| compound | symmetry | case | functional | volume [Å³/atom] |
|---|---|---|---|---|
| ordered Sn<sub>0.25</sub>Si<sub>0.75</sub> | No. 63 | - | SevenNet-l3i5 (machine-learned potential) | 24 |
| chalcopyrite AgFeSe2 | I-42d | - | DFT-PBEsol | 23 |
| TiRh<sub>5</sub> | No. 65 | - | DFT (LDA) | 13 |
| ordered In<sub>0.75</sub>Ga<sub>0.25</sub>Se | No. 160 | under uniaxial strain of +0.8% in the [11-20] direction | r2SCAN+D3(BJ) | 28 |
| In<sub>2</sub>STe<sub>2</sub> | No. 44 | - | DFT-r2SCAN | 34 |
| Ca<sub>3</sub>PtO<sub>4</sub> | No. 139 | - | DFT-PBEsol | 13 |
| TaPtAl | No. 107 | - | PET-OMat-S (machine-learned potential) | 16 |
| CaLa2Te3 | P-3m1 | - | DFT-PBEsol | 32 |
| Cs<sub>2</sub>Bi<sub>2</sub>O<sub>5</sub> | No. 1 | under uniaxial strain of -2.25% in the [100] direction | MACE-MPA-0+D3(BJ) (machine-learned potential) | 23 |
| MgAs<sub>2</sub>O<sub>6</sub> | No. 12 | - | HISS+SOC | 12 |
| AlRhF<sub>6</sub> | No. 148 | - | DFT-PBEsol | 11 |
| BSi<sub>2</sub>P | No. 122 | - | DFT-r2SCAN | 15 |